formula; symmetry; system; experiment; functional; remark; surface energy per unit area [J/m^2]
(100)-oriented Mo2W2Nb surface; C2/m; 6.5 Å film; -; MACE-MPA-0 (machine-learned potential); -; 3.64
(10-11)-oriented IrPd surface; R-3m; 9.4 Å film; -; PET-MAD-S 1.6 (machine-learned potential); -; 2.16
(11-20)-oriented ZnGaInO4 surface; R3m; 8.3 Å film; -; PBEsol+D3(BJ); doubtful: it includes the strain energy of another functional's geometry; 1.57
(11-20)-oriented ordered Cd0.5Zn0.5S surface; R3m; 6.0 Å film; -; PBE+D3(BJ); -; 0.65
(0001)-oriented Co2Mn surface; P-3m1; 17.6 Å film; -; WC; doubtful: it includes the strain energy of another functional's geometry; 2.55
(11-20)-oriented ordered Mg0.5Cd0.5Te surface; R3m; 6.9 Å film; -; PBE+D4; doubtful: it includes the strain energy of another functional's geometry; 0.43
dhcp Pd; P63/mmc; (10-10) surface, 4.7 Å film; Pd (fcc, Fm-3m): mean surface energy = 2.1 J/m²; rSCAN; doubtful: it includes the strain energy of another functional's geometry; 1.53
(100)-oriented beta-Ga2O3 surface; -; 11.9 Å film; -; MACE-MPA-0 (machine-learned potential); -; 0.44
(110)-oriented HfTi2CN2 surface; I4/mmm; 8.9 Å film; -; PET-MAD-S 1.6 (machine-learned potential); -; 1.38
(001)-oriented Ti2HfN3 surface; Immm; 9.3 Å film; -; RPBE; doubtful: it includes the strain energy of another functional's geometry; 2.46
(110)-oriented rock salt ZrC surface; -; 10.0 Å film; ZrC (Fm-3m): mean surface energy = 0.9 J/m²; GGA-PBE; -; 3.22
ZrCuSiAs; P4/nmm; (100) surface, 3.6 Å film; -; GGA-PBEsol; -; 1.66